Calculated properties

Ge1 N2 S1 Si1 in P-1, triclinic | r²SCAN+rVV10 | D_calc 3.59 g/cm^3 | formation energy ΔEcp relative to the most competing phases 61 meV atom⁻¹ | cohesive energy (E_coh) 5.05 eV/atom
O2 Sb1 Ti1 in C2221, orthorhombic | r²SCAN+U+rVV10 | D_calc 5.29 g/cm^3 | formation energy ΔEcp relative to the most competing phases 61 meV atom⁻¹ | DOS at EF 0.02 per eV per atom
Cu5AgP2 in P31m | r²SCAN+rVV10 | D_calc 7.75 g/cm^3 | formation energy ΔEcp relative to the most competing phases 94 meV atom⁻¹ | cohesive energy (E_coh) 3.86 eV/atom | DOS at EF 0.21 per eV per atom
AgInCr4S8 thiospinel | r2SCAN meta-GGA | D_calc 4.24 g/cm^3 | formation energy ΔEcp relative to the most competing phases -41 meV atom⁻¹ | cohesive energy (E_coh) 4.01 eV/atom
Cu1 Ge1 In2 O6 in Pnma, orthorhombic | r²SCAN+rVV10 | D_calc 6.74 g/cm^3 | formation energy ΔEcp relative to the most competing phases 25 meV atom⁻¹ | cohesive energy (E_coh) 4.73 eV/atom
Bi2 Ga1 Ge1 in Pm, monoclinic | r²SCAN+rVV10 | D_calc 7.57 g/cm^3 | formation energy ΔEcp relative to the most competing phases 49 meV atom⁻¹ | cohesive energy (E_coh) 3.00 eV/atom | DOS at EF 0.09 per eV per atom
AuIrO4 in C2/c | r2SCAN meta-GGA | D_calc 10.74 g/cm^3 | formation energy ΔEcp relative to the most competing phases 158 meV atom⁻¹ | cohesive energy (E_coh) 4.03 eV/atom | DOS at EF 0.47 per eV per atom
Bi1 Mg1 Ni2 in P-3, trigonal | r²SCAN+rVV10 | D_calc 8.29 g/cm^3 | formation energy ΔEcp relative to the most competing phases 98 meV atom⁻¹ | cohesive energy (E_coh) 3.60 eV/atom | DOS at EF 0.56 per eV per atom
Co1 Ga1 Se3 in C2/c, monoclinic | r²SCAN+rVV10 | D_calc 4.63 g/cm^3 | formation energy ΔEcp relative to the most competing phases 80 meV atom⁻¹ | cohesive energy (E_coh) 3.67 eV/atom
CuAuO(SeO3) in P-1 | r²SCAN+rVV10 | D_calc 6.71 g/cm^3 | formation energy ΔEcp relative to the most competing phases 60 meV atom⁻¹ | cohesive energy (E_coh) 3.73 eV/atom
Ta2MoN5 in Pnn2 | r2SCAN meta-GGA | D_calc 8.73 g/cm^3 | formation energy ΔEcp relative to the most competing phases 80 meV atom⁻¹ | cohesive energy (E_coh) 6.62 eV/atom
As4 Ba3 Fe4 P2 Zn2 in I-4m2, tetragonal | r2SCAN meta-GGA | D_calc 5.87 g/cm^3 | formation energy ΔEcp relative to the most competing phases 68 meV atom⁻¹ | cohesive energy (E_coh) 3.77 eV/atom | DOS at EF 0.49 per eV per atom
As1 Cd1 Na1 in P63mc, hexagonal | r²SCAN+rVV10 | D_calc 5.35 g/cm^3 | cohesive energy (E_coh) 2.32 eV/atom
La1 Si3 Sn3 in Cmc21, orthorhombic | r2SCAN meta-GGA | D_calc 5.67 g/cm^3 | formation energy ΔEcp relative to the most competing phases 247 meV atom⁻¹ | cohesive energy (E_coh) 4.03 eV/atom | DOS at EF 0.38 per eV per atom
Li5 Mn7 O16 in Pnnm, orthorhombic | r²SCAN+U | D_calc 4.12 g/cm^3 | formation energy ΔEcp relative to the most competing phases -8 meV atom⁻¹
LiFeGe in F-43m | r2SCAN meta-GGA | D_calc 4.59 g/cm^3 | formation energy ΔEcp relative to the most competing phases 326 meV atom⁻¹ | cohesive energy (E_coh) 3.27 eV/atom | DOS at EF 0.06 per eV per atom
AlHTe in Pnnm | r²SCAN+rVV10 | D_calc 3.78 g/cm^3 | formation energy ΔEcp relative to the most competing phases 34 meV atom⁻¹ | cohesive energy (E_coh) 3.16 eV/atom
Fe3 Pt1 in Fm-3m, cubic | r2SCAN meta-GGA | D_calc 11.59 g/cm^3 | formation energy ΔEcp relative to the most competing phases 26 meV atom⁻¹ | cohesive energy (E_coh) 5.10 eV/atom | DOS at EF 0.58 per eV per atom
Cu2 Si1 Y1 in Cmcm, orthorhombic, NSP calculation | r2SCAN meta-GGA | D_calc 6.03 g/cm^3 | cohesive energy (E_coh) 4.54 eV/atom | DOS at EF 0.466 per eV per atom
In1 Te1 Zn1 in Imm2, orthorhombic | r²SCAN+rVV10 | D_calc 6.10 g/cm^3 | formation energy ΔEcp relative to the most competing phases 118 meV atom⁻¹ | cohesive energy (E_coh) 2.52 eV/atom | DOS at EF 0.17 per eV per atom
Cr1 In2 O3 in P21/c, monoclinic | r²SCAN+U | D_calc 5.91 g/cm^3 | formation energy ΔEcp relative to the most competing phases 66 meV atom⁻¹ | DOS at EF 0.04 per eV per atom
Ge2 Sb4 Se3 in R-3m, rhombohedral | r²SCAN+D4 | D_calc 5.74 g/cm^3 | formation energy ΔEcp relative to the most competing phases 52 meV atom⁻¹ | DOS at EF 0.02 per eV per atom
Ca1 Ga2 Te6 W1 in P1, triclinic | r2SCAN meta-GGA | D_calc 5.73 g/cm^3 | formation energy ΔEcp relative to the most competing phases 94 meV atom⁻¹ | cohesive energy (E_coh) 3.47 eV/atom | DOS at EF 0.09 per eV per atom
Nb3 Ni1 S6 in P6322, hexagonal | r2SCAN meta-GGA | D_calc 5.04 g/cm^3 | formation energy ΔEcp relative to the most competing phases -9 meV atom⁻¹ | cohesive energy (E_coh) 5.36 eV/atom | DOS at EF 0.30 per eV per atom; vs observed: density = 5.15 g/cm³ (X-ray)
Nb1 Pt3 Si1 in Cmcm, orthorhombic | r2SCAN meta-GGA | D_calc 15.32 g/cm^3 | formation energy ΔEcp relative to the most competing phases 179 meV atom⁻¹ | cohesive energy (E_coh) 6.24 eV/atom | DOS at EF 0.48 per eV per atom
Gd2MgO4 in P-3m1 | r2SCAN meta-GGA | D_calc 7.11 g/cm^3 | formation energy ΔEcp relative to the most competing phases 60 meV atom⁻¹ | cohesive energy (E_coh) 6.46 eV/atom
Ti2NiB2 in Cmmm | r2SCAN meta-GGA | D_calc 5.59 g/cm^3 | formation energy ΔEcp relative to the most competing phases 25 meV atom⁻¹ | cohesive energy (E_coh) 6.09 eV/atom | DOS at EF 0.55 per eV per atom
Ge1 Ni2 O5 Zn1 in C2/c, monoclinic | r²SCAN+U | D_calc 6.13 g/cm^3 | formation energy ΔEcp relative to the most competing phases 52 meV atom⁻¹
Ga2 Mg2 O3 in P-3m1, trigonal | r2SCAN meta-GGA | D_calc 4.82 g/cm^3 | formation energy ΔEcp relative to the most competing phases 78 meV atom⁻¹ | cohesive energy (E_coh) 4.65 eV/atom | DOS at EF 0.07 per eV per atom
Be1 N2 Sn2 in Pmc21, orthorhombic | r²SCAN+rVV10 | D_calc 6.02 g/cm^3 | formation energy ΔEcp relative to the most competing phases 222 meV atom⁻¹ | cohesive energy (E_coh) 4.29 eV/atom | DOS at EF 0.22 per eV per atom
As3 Co2 La1 in Pbcm, orthorhombic | r²SCAN+rVV10 | D_calc 7.73 g/cm^3 | formation energy ΔEcp relative to the most competing phases 134 meV atom⁻¹ | cohesive energy (E_coh) 4.53 eV/atom | DOS at EF 0.43 per eV per atom
perovskite HoVO3 | r²SCAN+U | D_calc 7.87 g/cm^3 | formation energy ΔEcp relative to the most competing phases -47 meV atom⁻¹